Computed values

Q: What does r2SCAN meta-GGA give for tetragonal Sc$_2$AsSe (I4$_1$/amd, tetragonal)?
A: The surface energy γ of the lowest-energy face in its most stable termination is 0.62 J/m² and the work function of the most stable termination of the lowest-energy surface is 3.25 eV.

Task: estimate the r2SCAN meta-GGA result for Sc4GeTe3 (Cmmm).
Answer: surface energy γ of the lowest-energy face in its most stable termination 0.49 J/m²

Q: What does r2SCAN meta-GGA give for orthorhombic Sc$_3$As$_2$S (Immm, orthorhombic)?
A: The surface energy γ of the lowest-energy face in its most stable termination is 0.69 J/m² and the work function of the most stable termination of the lowest-energy surface is 3.44 eV.

Task: estimate the r2SCAN meta-GGA result for triclinic Ti$_9$ScN$_9$ (P-1, triclinic).
Answer: surface energy γ of the lowest-energy face in its most stable termination 1.49 J/m² and work function of the most stable termination of the lowest-energy surface 2.66 eV

Q: What does r2SCAN meta-GGA give for Ga2Hf5N3 (R-3m)?
A: The surface energy γ of the lowest-energy face in its most stable termination is 1.69 J/m² and the work function of the most stable termination of the lowest-energy surface is 3.43 eV.

Q: What does r2SCAN+rVV10 give for monoclinic CoY$_4$Te (P2$_1$/m, monoclinic)?
A: The surface energy γ of the lowest-energy face in its most stable termination is 0.85 J/m².

Q: What does r2SCAN meta-GGA give for orthorhombic Sn$_3$Ga$_3$Ce$_2$ (Pmmm, orthorhombic)?
A: The surface energy γ of the lowest-energy face in its most stable termination is 0.60 J/m² and the work function of the most stable termination of the lowest-energy surface is 3.79 eV.

Task: estimate the r2SCAN+rVV10 result for tetragonal Nb$_3$Sr$_2$Li$_2$O$_{10}$ (I4/mmm, tetragonal).
Answer: surface energy γ of the lowest-energy face in its most stable termination 0.78 J/m²

Task: estimate the r2SCAN meta-GGA result for Sc10In3Te3 (P-62m).
Answer: surface energy γ of the lowest-energy face in its most stable termination 0.51 J/m²

Q: What does r2SCAN+rVV10 give for maslovite (PtBiTe)?
A: The surface energy γ of the lowest-energy face in its most stable termination is 0.53 J/m² and the work function of the most stable termination of the lowest-energy surface is 4.42 eV.

Task: estimate the r2SCAN meta-GGA result for monoclinic InRhLi$_4$ (P2$_1$/m, monoclinic).
Answer: surface energy γ of the lowest-energy face in its most stable termination 0.47 J/m² and work function of the most stable termination of the lowest-energy surface 2.47 eV

Q: What does r2SCAN meta-GGA give for Hf2NiGa3 (Cm)?
A: The surface energy γ of the lowest-energy face in its most stable termination is 1.41 J/m² and the work function of the most stable termination of the lowest-energy surface is 4.46 eV.

Task: estimate the r2SCAN meta-GGA result for tetragonal Rh$_2$YGe$_2$ (I4/mmm, tetragonal).
Answer: surface energy γ of the lowest-energy face in its most stable termination 1.21 J/m² and work function of the most stable termination of the lowest-energy surface 4.52 eV

Task: estimate the DFT (PBEsol) result for orthorhombic NiNbB$_3$ (Cmcm, orthorhombic).
Answer: surface energy γ of the lowest-energy face in its most stable termination 1.91 J/m² and work function of the most stable termination of the lowest-energy surface 5.17 eV

Task: estimate the r2SCAN+rVV10 result for tetragonal ThGeTe (I4/mmm, tetragonal).
Answer: surface energy γ of the lowest-energy face in its most stable termination 0.43 J/m² and work function of the most stable termination of the lowest-energy surface 4.94 eV

Task: estimate the r2SCAN meta-GGA result for orthorhombic Pd$_2$CoTe$_2$ (Ibam, orthorhombic).
Answer: surface energy γ of the lowest-energy face in its most stable termination 0.28 J/m²

Task: estimate the r2SCAN+rVV10 result for Sn5SbTe4 (I4/mmm).
Answer: surface energy γ of the lowest-energy face in its most stable termination 0.33 J/m² and work function of the most stable termination of the lowest-energy surface 4.46 eV

Task: estimate the r2SCAN meta-GGA result for monoclinic Zr$_4$BN$_2$ (C2/m, monoclinic).
Answer: surface energy γ of the lowest-energy face in its most stable termination 1.88 J/m² and work function of the most stable termination of the lowest-energy surface 3.34 eV

Q: What does r2SCAN meta-GGA give for AlHf3N2 (P63/mmc)?
A: The surface energy γ of the lowest-energy face in its most stable termination is 1.81 J/m² and the work function of the most stable termination of the lowest-energy surface is 3.41 eV.

Q: What does r2SCAN meta-GGA give for orthorhombic ScCa$_2$O$_3$ (Immm, orthorhombic)?
A: The surface energy γ of the lowest-energy face in its most stable termination is 0.66 J/m² and the work function of the most stable termination of the lowest-energy surface is 3.03 eV.

Q: What does r2SCAN+rVV10 give for trigonal InPt$_2$Te$_3$ (P-3m1, trigonal)?
A: The surface energy γ of the lowest-energy face in its most stable termination is 0.34 J/m².

Q: What does r2SCAN meta-GGA give for Hf4C3Sb (P63/mmc)?
A: The surface energy γ of the lowest-energy face in its most stable termination is 0.24 J/m² and the work function of the most stable termination of the lowest-energy surface is 4.81 eV.

Task: estimate the r2SCAN meta-GGA result for monoclinic Sc$_4$SiTe$_3$ (P2/c, monoclinic).
Answer: surface energy γ of the lowest-energy face in its most stable termination 0.53 J/m² and work function of the most stable termination of the lowest-energy surface 3.53 eV

Task: estimate the r2SCAN meta-GGA result for monoclinic Bi$_2$Rh$_3$S$_2$ (C2/m, monoclinic).
Answer: surface energy γ of the lowest-energy face in its most stable termination 0.20 J/m² and work function of the most stable termination of the lowest-energy surface 4.56 eV

Q: What does r2SCAN meta-GGA give for BaSrZrNbO6 (P4mm)?
A: The surface energy γ of the lowest-energy face in its most stable termination is 0.72 J/m².

Q: What does r2SCAN meta-GGA give for TiGeSi (Cmcm)?
A: The surface energy γ of the lowest-energy face in its most stable termination is 1.16 J/m².